Calculated properties

We ran r2SCAN+rVV10 on GaAlS3 [I41/amd, No. 141] (NSP calculation) and found that its volume is 18.9 Å³ per atom.

When MgSn3Te4 [Pm-3m, No. 221] (start: HSE06) is calculated with G₀W₀@HSE06 with spin-orbit coupling, the margin of the class by G0W0 is 0.12 eV.

When a (11-20) slab of V3Tc3MnRu [R-3m, No. 166] is calculated with r2SCAN, the surface energy is 2.95 J/m².

When GdIn3O6 [P2/c, No. 13] is calculated with r2SCAN, the formation energy is -2.29 eV per atom.